Simulation summary

| compound | space group | case | measured | method | remark | theoretical E_gap [eV] |
|---|---|---|---|---|---|---|
| As1 Cs2 P1 Sr2 | P4mm, tetragonal | - | - | HSE | - | 1.73 |
| Na1 Nb1 O6 W1 | P-421m, tetragonal | ε_biax = +1% in the (001) plane | - | evGW0@r²SCAN | - | 4.17 |
| Hf1 Pt1 Se3 Te1 | Cm, monoclinic | at p = 1.5 GPa | - | r²SCAN+rVV10 | - | 0.00 |
| Zr2PtNiSi4 | Cmc21 | +2.25% biaxial strain in the (001) plane | - | GGA-PBEsol | - | 0.00 |
| KNiO6I | P312 | - | - | HSE | - | 3.25 |
| Au5 Sn1 | C2/m, monoclinic | - | Au5 Sn1 (R32): band gap = 0 eV (a metal, no gap) | GGA-PBEsol | - | 0.00 |
| Nb2 Ru3 Sn2 | R3m, rhombohedral | - | - | r²SCAN | - | 0.27 |
| SnC | P-4m2 | - | - | MS-B86bl | - | 0.00 |
| Co1 Nb1 O6 Pb2 | Fm-3m, cubic | - | - | HSE | doubtful: two programs disagree under PBEsol | 2.66 |
| Ag4 Ge1 S6 Si1 | Cm, monoclinic | at p = 8 GPa | - | TPSS | - | 1.16 |
| silver hydrogen fluoride (AgHF2) | P63/mmc, hexagonal | ε_biax = +2.4% in the (0001) plane | - | HISS | - | 4.66 |
| ruthenium(VIII) oxide (RuO4) | C2/c, monoclinic | - | - | r²SCANh | - | 3.28 |
| CoCu8 | I4/mmm | - | - | HSE | - | 0.00 |
| Mn2 Sc1 | Fd-3m, cubic | - | - | HISS | - | 0.00 |
| GeH3BCl5AsSi | P21/m | at 1 GPa | - | HSE06+D3(BJ) | - | 3.55 |
| P1 Pt1 Ru1 | F-43m, cubic | ε_biax = +0.5% in the (110) plane | - | MGGAC | - | 0.00 |
| Ca2 Co1 Ni3 | C2/m, monoclinic | - | - | HSE12 | - | 0.00 |
| Ir2 Ni1 | P-3m1, trigonal | ε_biax = -1.5% in the (11-20) plane | - | HSE | - | 0.00 |
| K1 Mg1 Rb1 Sn1 Te4 | P4222, tetragonal | - | - | PBE0 | - | 1.78 |
| Ag6 Rh1 | I4/mmm, tetragonal | - | - | HISS | - | 0.00 |
| Ni12SnSi3 | P4/mmm | - | - | r²SCAN | - | 0.00 |
| Nb1 Se4 Sn1 | C2/m, monoclinic | using the NbSnS4 cell parameters | - | r²SCAN+D3(BJ) | - | 0.00 |
| ordered Hg0.25Zn0.75S | P3m1, trigonal | +2% biaxial (0001) strain at constant perpendicular cell length | - | r²SCAN | - | 1.23 |
| Ba1 Pb2 Te3 | P-3m1, trigonal | - | - | HSE | - | 1.64 |